First-principles data

Mn4Rh2IrPt (I4/mmm), reaction: release_Mn by the RPA on a reaction (on r²SCAN's orbitals) => reaction energy for release of solid Mn (RPA) 0.76 eV per Mn atom